Formula, Case, Theory, Result
cyclo[CH(O)CH₂CH₂CHCHCH₂CH₂CH]* + O* → cyclo[CCH₂CH₂CH(O)CHCH₂CH₂CH]* + OH* on Ru(0001), -, rev-vdW-DF2, "d(C–H) at the transition state for the bond being cleaved 1.51 Å; H-O separation at the saddle point for the nascent bond 1.30 Å; absolute value of the transition-state imaginary frequency, frozen slab 1508 cm-1; transition-state net Bader charge of the adsorbate -1.62 e; ΔZPE‡ (forward) -0.13 eV"
the reaction cyclo[C(C)CHCHCHCH]* → cyclo[C(C)CCHCHCH]* + H* on Rh(111), -, rev-vdW-DF2, "d(C–H) at the transition state for the bond being cleaved 1.63 Å; absolute value of the transition-state imaginary frequency, frozen slab 787 cm-1; transition-state net Bader charge of the adsorbate -0.49 e; ΔZPE‡ (forward) -0.16 eV"
elementary step CH₂CHCH₂* + * → CH₂CCH₂* + H* on Mo(111), -, rev-vdW-DF2, "d(C–H) at the transition state for the bond being cleaved 1.71 Å; absolute value of the transition-state imaginary frequency, frozen slab 212 cm-1; transition-state net Bader charge of the adsorbate -1.10 e; ΔZPE‡ (forward) -0.17 eV"
the reaction Ir(MeCp)(chd)* + O* → Ir(cyclo[C(CH2)CHCHCHCH])(chd)* + OH* on Ir(211), "chd: 1,3-cyclohexadiene", rev-vdW-DF2, "d(C–H) at the transition state for the bond being cleaved 1.45 Å; H-O separation at the saddle point for the nascent bond 1.14 Å; absolute value of the transition-state imaginary frequency, frozen slab 1175 cm-1; transition-state net Bader charge of the adsorbate -0.50 e; ΔZPE‡ (forward) -0.09 eV"